DFT results

r2SCAN meta-GGA predicts that Si: silicon with 1 Na added and 3 Si removed, in charge state −1, structure 7e6770 has an energy referenced to the starting point of -2.75 eV.